At the r2SCAN level, Ge4RhSnY4 in #12 shows a Fermi-level density of states of 0.38 per eV per atom.

At the r2SCAN level, hexagonal HfZnAl in P6$_3$/mmc shows a Fermi-level density of states of 0.32 per eV per atom.